Calculated properties

clean (0001) surface of ruthenium, inhibitor layer of octylphosphonic acid (bound by OctPO3H2 → PC8H18O3* + ½ H2), 0.6 molecules per nm² in a 1.57 nm² surface cell by r2SCAN+rVV10 => fractional coverage based on van der Waals radii 0.40, largest opening diameter 7.3 Å, mean h_top of the molecules, measured from the surface 5.0 Å
a-HfO2 (6.7 OH/nm²), reaction O-[C6H11]* + MoO2Cl2 → O-MoOCl2(O[C6H11])* at a full inhibitor layer of 3-hexyne (bound by hexyne + H* → C6H11*; 2.5 per nm²), less one molecule per cell,, 1.19 nm² periodic slab, gas held at 10 Pa by transition-state theory on r2SCAN+rVV10 (remark: not checked against measurements; from a constrained structure, not a true saddle; one patch of a glass that a learned potential made; with estimated vibrations) => log10(A / s⁻¹) for the reaction from the adsorbed state at 400 °C 13.2, log10 of the forward rate constant from the adsorbed state (s⁻¹) at 400 °C 0.8
a-SiO2 (4.1 OH/nm²), bis(ethylcyclopentadienyl)ruthenium adsorbed on a full inhibitor layer of benzoic acid (bound by PhCOOH + OH* → C7H5O2* + H2O; 3.4 per nm²), less one molecule per cell,, A = 1.45 nm² per cell by transition-state theory on rev-vdW-DF2//r2SCAN+rVV10 (remark: not checked against measurements; one patch of a glass that a learned potential made; the slab has a lower form; with estimated vibrations) => Arrhenius activation energy E_a,des for desorption of the intact molecule, T = 250 °C 1.02 eV, decadic logarithm of the molecular desorption rate constant in s⁻¹ at 150 °C 6.1, decadic logarithm of the molecular desorption rate constant in s⁻¹ at 250 °C 8.4, decadic logarithm of the molecular desorption rate constant in s⁻¹ at 350 °C 10.0
Si(100)-(2×1):H with one H per dimer atom, reaction MoO2(acac)2 → MoC10H14O5* + O* (MoO2(acac)2 = bis(acetylacetonato)dioxomolybdenum), A = 2.36 nm² per cell by r2SCAN+rVV10 (remark: this method missed its lab check on barriers) => E_a from the adsorbed state 0.61 eV, apparent activation energy relative to the separated reactants -0.17 eV
clean TiN(100), reaction [C6H6N]* + Ru(cymene)(chd) → [C6H6N]Ru(cymene)* + chd (Ru(cymene)(chd) = (1,3-cyclohexadiene)(p-cymene)ruthenium) at a full inhibitor layer of aniline (bound by aniline → C6H6N* + ½ H2; 4.5 per nm²), A = 1.78 nm² per cell by optB88-vdW//r2SCAN+rVV10 (remark: not checked against measurements; from a constrained structure, not a true saddle) => apparent activation energy relative to the separated reactants 5.58 eV, E_a from the adsorbed state 6.40 eV
native oxide of Co metal (wurtzite CoO(0001) model, 5.7 bridging OH groups per nm²), reaction C6H11O* + H2O → C6H12O + OH* at a full inhibitor layer of 3-hexyne (bound by hexyne + H* → C6H11*; 2.8 per nm²), A = 1.40 nm² per cell by rev-vdW-DF2//r2SCAN+rVV10 (remark: r2SCAN+rVV10 missed its lab check on layers' densities and losses; a higher saddle may lie on the way; the top comes before the co-reactant splits; this method nearly closes the oxide's gap) => apparent activation energy relative to the separated reactants 0.60 eV
a-Al2O3 with 7.2 F/nm², reaction Hf(OtBu)4 → Hf(OtBu)3* + OtBu* (Hf(OtBu)4 = tetrakis(tert-butoxo)hafnium), A = 2.22 nm² per cell by r2SCAN+rVV10 (remark: an unconfirmed saddle; one patch of a glass that a learned potential made; the slab has a lower form) => d_TS(Hf–O) of the bond formed in the reaction 2.13 Å, d_TS(O–Al) of the bond formed in the reaction 1.75 Å, Hf–O separation at the saddle point for the bond that breaks 2.63 Å, TS imaginary frequency (lower bound) 39 cm-1
amorphous MoO3 with 4.1 OH/nm² (model of the native oxide on Mo), bis(ethylcyclopentadienyl)ruthenium adsorbed on a full inhibitor layer of (dimethylamino)trimethylsilane (bound by SiMe3(NMe2) + H* → SiC3H9* + C2H7N; 2.7 per nm²), less one molecule per cell,, 1.46 nm² periodic slab, gas held at 10 Pa by transition-state theory on rev-vdW-DF2//r2SCAN+rVV10 (remark: not checked against measurements; one patch of a glass that a learned potential made; with estimated vibrations) => log10 θ_eq of the intact molecule at 250 °C, neglecting reactions -4.9
OH-terminated 4H-SiC(0001) (one OH per surface Si atom), bis(ethylbenzene)molybdenum adsorbed, A = 0.98 nm² per cell by transition-state theory on r2SCAN+rVV10 (remark: not checked against measurements; an electron probably moves on adsorption; on the hexagonally stacked one of this polytype's two terraces) => Arrhenius activation energy E_a,des for desorption of the intact molecule, T = 250 °C 0.80 eV, log₁₀ of the Arrhenius prefactor for desorption of the intact molecule, in s⁻¹, at 250 °C 18.1, decadic logarithm of the molecular desorption rate constant in s⁻¹ at 150 °C 8.6, decadic logarithm of the molecular desorption rate constant in s⁻¹ at 250 °C 10.4, decadic logarithm of the molecular desorption rate constant in s⁻¹ at 350 °C 11.6, decadic logarithm of the molecular desorption rate constant in s⁻¹ at 450 °C 12.5
bare Mo(110), (cyclopentadienyl)indium adsorbed on a full inhibitor layer of aniline (bound by aniline → C6H6N* + ½ H2; 2.6 per nm²), 1.54 nm² cell by r2SCAN+rVV10 => shortest carbon–hydrogen distance, from the molecule to an inhibitor 2.74 Å, h(In) of the precursor above the uppermost heavy atom of the unperturbed layer 5.1 Å, q_Bader of the adsorbed molecule 0.02 e
bare tetragonal W2N(001) in the β-Mo2N structure, reaction HfCl4 → HfCl3* + Cl*, A = 1.46 nm² per cell by rev-vdW-DF2//r2SCAN+rVV10 (remark: r2SCAN+rVV10 missed its lab check on barriers; its electronic state is in doubt; the slab has a lower form) => E_a from the adsorbed state 0.83 eV, apparent activation energy relative to the separated reactants -3.17 eV
a-InGaZnO4 (6.9 OH/nm²), reaction O-H* + MoF6 → O-MoF5* + HF (with that O pulled off the surface in the product's settled form), 1.16 nm² periodic slab, gas held at 10 Pa by transition-state theory on r2SCAN+rVV10 (remark: not checked against measurements; a lower, reacted state exists; one patch of a glass that a learned potential made; other bonds change too; the slab has a lower form; with estimated vibrations) => E_a for desorption of the gaseous product (Arrhenius, 250 °C) 0.96 eV, lg(A/s⁻¹), desorption of the gaseous product, T = 250 °C 16.4, log10(k_des/s⁻¹) of the gaseous product at 250 °C 7.2
AlN(0001), with NH2 on three in four of the top Al atoms and NH3 on the rest, carrying the product of N-H* + MoOF4 → N-MoOF3* + HF, reaction MoOF3* + H2 → MoHF3(OH)*, 1.00 nm² cell by r2SCAN+rVV10 (remark: the polar slab has an unscreened field; the precursor's own reaction is doubtful; the reference surface relaxed to a lower form) => interatomic distance across the newly formed H–O bond in the relaxed product 0.97 Å, interatomic distance across the newly formed Mo–H bond in the relaxed product 1.66 Å
clean (111) surface of copper, reaction Ru(acac)3 → Ru(acac)2* + acac* (Ru(acac)3 = tris(acetylacetonato)ruthenium), A = 1.48 nm² per cell by rev-vdW-DF2//r2SCAN+rVV10 (remark: r2SCAN+rVV10 missed its lab check on barriers; a lower, reacted state exists; the saddle may be that of another motion) => E_a from the adsorbed state 0.43 eV
a-TiO2 (4.1 OH/nm²), reaction O-H* + Si(nPr)(OMe)3 → O-Si(nPr)(OMe)2* + MeOH (Si(nPr)(OMe)3 = trimethoxy(propyl)silane), 1.46 nm² periodic slab, gas held at 10 Pa by transition-state theory on HSE06-D3(BJ)//r2SCAN+rVV10 (remark: r2SCAN+rVV10 missed its lab check on sticking probabilities; one patch of a glass that a learned potential made; the saddle covers only part of the step; the saddle may be that of another motion) => log10 of the net rate per site in s⁻¹ at 150 °C, ignoring competing reactions 4.2, log10 of the net rate per site in s⁻¹ at 250 °C, ignoring competing reactions 3.5, log10 of the net rate per site in s⁻¹ at 350 °C, ignoring competing reactions 2.4, log10 of the net rate per site in s⁻¹ at 450 °C, ignoring competing reactions 1.6
clean distorted cubic-phase TaN(100), reaction MoO2Cl2 → MoO2Cl* + Cl* at a full inhibitor layer of bis(dimethylamino)dimethylsilane (bound by SiMe2(NMe2)2 → SiC4H12N* + C2H6N*; 1.3 per nm²), 1.54 nm² periodic slab, gas held at 10 Pa by transition-state theory on optB88-vdW//r2SCAN+rVV10 (remark: not checked against measurements; from a constrained structure, not a true saddle; its electronic state is in doubt; the ideal slab's distortion is peculiar to this cell; with estimated vibrations) => log10 of the net rate per site in s⁻¹ at 250 °C, ignoring competing reactions 4.2, log10 of the net rate per site in s⁻¹ at 400 °C, ignoring competing reactions 4.2, log10 of the net rate per site in s⁻¹ at 550 °C, ignoring competing reactions 4.1